First-principles data

## Nb₇Zn₆ (space group R3̄m)
r²SCAN results
permittivity at 633 nm (ε1): 0.25
permittivity at 633 nm (ε2): 28

## As₃Au₄Ba (space group P4/mmm)
r²SCAN results
permittivity at 633 nm (ε1): 1.7
permittivity at 633 nm (ε2): 20

## Al₃AuCa₂ (space group P6₃/mmc)
r²SCAN results
permittivity at 633 nm (ε1): -1.9
permittivity at 633 nm (ε2): 19

## Dy4Sb3 (space group I-43d)
r2SCAN+rVV10 results
permittivity at 633 nm (ε1): 2.3
permittivity at 633 nm (ε2): 11

## Ag3Zn (space group Pmmn)
r²SCAN results
permittivity at 633 nm (ε1): -23
permittivity at 633 nm (ε2): 4.6

## IrMg (space group C2/m)
r²SCAN results
permittivity at 633 nm (ε1): 13
permittivity at 633 nm (ε2): 26

## Nb₂RhSe₆ (space group C2/m)
r2SCAN+rVV10 results
permittivity at 633 nm (ε1): 9.7
permittivity at 633 nm (ε2): 11

## La2Pt9In (space group Cmmm)
r²SCAN results
permittivity at 633 nm (ε1): -4.2
permittivity at 633 nm (ε2): 26